Computed values

2H-WSe2 (space group P63/mmc) with Ru replacing 4.17% of the W atoms (6.7×10²⁰ cm⁻³), bulk van der Waals crystal, ordered neutral dopants, lattice fixed at undoped-host r2SCAN+rVV10 values, mm2 (C2v) site, without spin-orbit coupling | LAK on r2SCAN+rVV10 geometries (remark: not checked against measurements; another form is close in energy, and other methods may prefer it) | mean energy of the Ru d level in the conduction band (above the valence band edge) 1.42 eV | bottom of the Ru d level in the conduction band (above the valence band edge) 1.14 eV | top of the Ru d level in the conduction band (above the valence band edge) 1.58 eV | filling of the Ru d level in the conduction band 0.0 % | share on Ru of the Ru d level in the conduction band 32 %